{"formula": "NH₂ on Ru(101̄5) with 8.9 preadsorbed NH per nm²", "case": "1.35 nm² cell", "xc": "rev-vdW-DF2", "nearest surface Ru distance from adsorbate N [Å]": 2.09, "N–H bond distance in the adsorbate [Å]": 1.02}